Calculated properties

We ran r²SCAN on La1 Ru1 Sc1 Si2 (space group I-4m2, #119) and found that its bulk resistivity times mean free path along the axis where the product is largest is 27.9 ×10⁻¹⁶ Ω m².
When Rh1 Ru2 Ta3 (space group P4/mmm, #123) is calculated with r²SCAN, the reflectance trough wavelength is 610 nm and the reflectance at the dip is 53 %.
We ran r²SCAN on CeHg2F8 (space group I-42m) and found that its average Bader charge of Ce is 2.68 e, its average Bader charge of Hg is 1.40 e and its average Bader charge of F is -0.69 e.
When Rb4AsCl (space group I41/amd) is calculated with r²SCAN+rVV10, the mean atomic volume is 42.8 Å³/atom.
When Ni2 Sc1 Sn2 Ta1 (space group R3m, #160) is calculated with r²SCAN, the formation energy per atom is -0.55 eV per atom.
We ran r²SCAN on Ba1 Ga1 Li1 N2 (space group C2/m, #12) and found that its ⟨V_Bader⟩(Li) is 2.8 Å^3, its ⟨V_Bader⟩(Ba) is 24.6 Å^3, its ⟨V_Bader⟩(Ga) is 10.7 Å^3 and its ⟨V_Bader⟩(N) is 16.7 Å^3.
When F6 Nb1 Rb3 (space group P-1, #2) is calculated with HSE06, the calculated Eg (direct) is 2.40 eV.
When H2 I1 Tb1 (space group R-3m, #166) is calculated with r²SCAN+rVV10, the mean atomic volume is 17.8 Å³/atom.